DFT results

* Sr2MgIr2Ga [Ibam]: r2SCAN ratio of absorption cross-section to particle volume for a small sphere suspended in water at wavelengths of 400 to 700 nm 17 μm²/μm³, ratio of absorption cross-section to particle volume for a small sphere suspended in water at wavelengths of 700 to 1350 nm 5.4 μm²/μm³